Computed values

| Crystal | Space group | Case | Theory | Remark | Result |
|---|---|---|---|---|---|
| C4H8CaO10P2 | No. 13 | - | r2SCAN+rVV10 | - | energy above hull 122 meV/atom; cohesive energy 4.90 eV/atom; density 2.15 g/cm³ |
| Cu2CdSiTeSe3 | No. 8 | (110) face, top layer half a layer of Te, then Cu, from the bulk band edges | r2SCAN | - | ionization potential 5.40 eV |
| BaFeN2 | No. 64 | (130) face, top layer Ba, then N, Fe, N and Ba, from the bulk band edges | r2SCAN | The ionisation energy lies outside the usual range, so it may be wrong | ionization potential 1.63 eV |
| monoclinic ZrO2 | P21/c | C on O's site next to interstitial H | r2SCAN | - | binding energy (positive if they attract) (C_O(+2) + H_i(+1) → C_O–H_i(+3)) 0.92 eV; binding energy (positive if they attract) (C_O(0) + H_i(+1) → C_O–H_i(+1)) 1.70 eV; binding energy (positive if they attract) (C_O(-2) + H_i(+1) → C_O–H_i(-1)) 1.60 eV; binding energy (positive if they attract) (C_O(-2) + H_i(-1) → C_O–H_i(-3)) -0.28 eV |
| Ti4RuRh3 | No. 123 | neutral missing titanium atom (v_Ti), 2g site at (0, 0, 0.38), under Ti-rich conditions | r2SCAN | - | unrelaxed formation energy 1.64 eV; change of net moment 0.0 μB |
| PKU-5 (Al4B6O15) | - | Mg on Al's site, site 3a at 0 0 0 | r2SCAN with HSE06 band edges | further charges may be stable | transition level above valence band (0/-1) 1.89 eV; transition level below conduction band (0/-1) 5.87 eV |
| tungstenite (WS2) | No. 194 | potassium at an interstitial site (K_i) | DD-RSH-CAM | - | transition level above valence band (+1/0) 1.54 eV; transition level below conduction band (+1/0) 0.08 eV |
| CoNb3S6 | No. 182 | (10-11) face, top layer S, then S, Nb, S, S, Nb, S, S, Nb, S and Co | r2SCAN | - | work function 5.43 eV |